Simulation summary

With strained cells' levels (r2SCAN, without spin-orbit coupling), we obtain for PbPtS3 [Pnma] (temperature: 600, bands: hse06, carriers: electrons, doping: 19) a deformation potential Ξ of the conduction band of 1.4 eV.
Calculations on MgSb2 [I4122] (temperature: 300, bands: hse06, carriers: electrons, doping: 19) with strained cells' levels (r2SCAN, without spin-orbit coupling) yield a deformation potential Ξ of the conduction band of 2.0 eV.
With strained cells' levels (r2SCAN, without spin-orbit coupling), we obtain for B1 MgTe (temperature: 900, bands: hse06, carriers: electrons, doping: 19) a deformation potential Ξ of the conduction band of 2.4 eV.
With strained cells' levels (r2SCAN, without spin-orbit coupling), we obtain for KBaYMoO6 [F-43m] (temperature: 900, bands: hse06, carriers: electrons, doping: 19) a deformation potential Ξ of the conduction band of 0.5 eV.
With strained cells' levels (r2SCAN, without spin-orbit coupling), we obtain for Li3GeSb3Te7 [R3] (temperature: 600, bands: hse06, carriers: electrons, doping: 19) a deformation potential Ξ of the conduction band of 2.0 eV.
With strained cells' levels (r2SCAN, without spin-orbit coupling), we obtain for Bi6MoO12 [R-3] (temperature: 900, bands: hse06, carriers: electrons, doping: 19) a deformation potential Ξ of the conduction band of 0.6 eV.
With strained cells' levels (r2SCAN, without spin-orbit coupling), we obtain for KGeSb [R3m] (temperature: 300, bands: hse06, carriers: electrons, doping: 19) a deformation potential Ξ of the conduction band of 2.0 eV.
With strained cells' levels (r2SCAN, without spin-orbit coupling), we obtain for trigonal Mg3As2 (temperature: 900, bands: hse06, carriers: electrons, doping: 19) a deformation potential Ξ of the conduction band of 2.3 eV.
Calculations on wurtzite BeTe (temperature: 900, bands: hse06, carriers: electrons, doping: 19) with strained cells' levels (r2SCAN, without spin-orbit coupling) yield a deformation potential Ξ of the conduction band of 4.5 eV.
Calculations on RbGaSb4 [Pnma] (temperature: 600, bands: hse06, carriers: electrons, doping: 19) with strained cells' levels (r2SCAN, without spin-orbit coupling) yield a deformation potential Ξ of the conduction band of 3.9 eV.
Calculations on schafarzikite-type ZnSb2O4 (temperature: 900, bands: hse06, carriers: electrons, doping: 19) with strained cells' levels (r2SCAN, without spin-orbit coupling) yield a deformation potential Ξ of the conduction band of 3.0 eV.
Calculations on In16O17 [Amm2] with strained cells' levels (r2SCAN, without spin-orbit coupling) yield a deformation potential Ξ of the conduction band of 4.0 eV.